Computed values

Calculations on gaseous IrCp(cod) (name: (1,5-cyclooctadiene)(cyclopentadienyl)iridium) with binary-encounter-Bethe (BEB) theory on Hartree-Fock orbitals with an ωB97M-V threshold (remark: not checked against measurements; Hartree-Fock's electronic state may differ from DFT's) yield a total ionization cross section at an incident electron energy of 50 eV of 34.4 Å², a total ionization cross section at an incident electron energy of 70 eV of 36.3 Å², a total ionization cross section at an incident electron energy of 100 eV of 35.3 Å², a total ionization cross section at an incident electron energy of 200 eV of 28.0 Å², a total ionization cross section at an incident electron energy of 500 eV of 16.4 Å² and a total ionization cross section at an incident electron energy of 1000 eV of 9.96 Å².
Calculations on an O atom (neighbours Ga at 1.82 Å (which has 4 O), In at 2.03 Å (6 O), In at 2.16 Å (6 O)) in amorphous In-Ga mixed oxide with a molar In-to-Ga ratio of 1:1 (quenched, defect-free, sample ID 4) with r2SCAN ΔSCF (remark: not checked against measurements; a learned potential made the glass) yield an O 1s BE shift vs. mean O BE of the defect-free film of -0.07 eV.
Calculations on a Hf atom (in Cl3Hf; bonded to 3 Cl, and to 3 O of the surface) of reacted HfCl4 (split into Cl3Hf (on O) and Cl (with no bond to the surface)) on AlN(0001) surface with 3/4 of the topmost Al atoms terminated by OH and the remaining 1/4 by H2O (adsorbed at a surface density of 1.00 × 10¹⁴ per cm²) with r2SCAN ΔSCF on r2SCAN+rVV10 geometries (remark: not checked against measurements; the slab has an unscreened polarization field; the surface is metastable, as it has a lower form; other products may be lower; less sure for a transition metal in a compound) yield a Hf 4f7/2 chemical shift referenced to the hafnium atom bonded to 4 Cl in the free HfCl4 molecule of -2.31 eV, an initial-state contribution to the hafnium 4f7/2 chemical shift from hafnium with 4 bonded chlorine neighbours in HfCl4 vapour of -1.28 eV and a final-state component ΔE_final of the Hf 4f7/2 shift from Hf bonded to 4 Cl in HfCl4 gas of -1.03 eV.
Calculations on the reaction [C4H10N]H* + RuO4 → [C4H10N]ORuO2(OH)* at a full inhibitor layer of butylamine (bound by BuNH2 → C4H11N*; 1.7 per nm²), less one molecule per cell, on amorphous Si3N4 with surface densities of 4.3 NH2 and 4.3 NH per nm² (slab cell with a surface area of 1.16 nm²) with HSE06-D3(BJ)//r2SCAN+rVV10 (remark: not checked against measurements; its edge-sharing tetrahedra may be unusually reactive; one patch of a glass that a learned potential made; the slab has a lower form) yield a reaction energy before product desorption, relative to the separated reactants of -2.90 eV.
With HSE06 on r2SCAN geometries, we obtain for SnO2 (P42/mnm) with Zr on 6.25% of the Sn sites (1.7×10²¹ cm⁻³) (periodic array of neutral dopants, at the undoped r2SCAN lattice, no spin-orbit coupling) (remark: this method missed its lab check) a calculated shift in bandgap energy from the undoped to the doped crystal (host-like band edges) of 0.276 eV.
Calculations on a single Rh adatom on bare tetragonal W2N(001), of the β-Mo2N type with rev-vdW-DF2 (remark: the same calculation in r2SCAN+rVV10 missed its lab check on metal adatoms; the surface is metastable, as it has a lower form) yield an adatom adsorption energy E_ads (gas-phase atom as zero, negative if bound) of -6.084 eV.
Calculations on H transfer from CH3CH2OH* to hfac* to form Hhfac* and CH3CH2O* on the Ir(111) surface (Hhfac: hexafluoroacetylacetone (enol), hfac: hexafluoroacetylacetonate) with harmonic transition-state theory on rev-vdW-DF2 (remark: this method missed its lab check on barriers; a lower minimum lies just before the saddle) yield a base-10 logarithm of the per-site forward rate constant in s⁻¹ at 200 °C and unit coverages of 11.5, a base-10 logarithm of the per-site forward rate constant in s⁻¹ at 300 °C and unit coverages of 11.7 and a base-10 logarithm of the per-site forward rate constant in s⁻¹ at 400 °C and unit coverages of 11.8.
With HSE06 ΔSCF on r2SCAN geometries, we obtain for an O atom (neighbours Ga at 1.89 Å (which has 5 O), Ga at 1.89 Å (4 O), Ga at 2.00 Å (4 O); 3.71 Å from the defect) at an O vacancy holding two H (charge 0; as two H on metals; the missing O was bonded to 2 Ga and 1 Zn; nearest metals Ga at 1.8 Å, Zn at 1.9 Å, Ga at 2.2 Å, Zn at 3.2 Å and Ga at 3.2 Å) in amorphous Ga-Zn mixed oxide with a molar Ga-to-Zn ratio of 1:1 (remark: not checked against measurements; a learned potential made the glass) an O 1s BE shift vs. mean O BE of the defect-free film of 0.21 eV.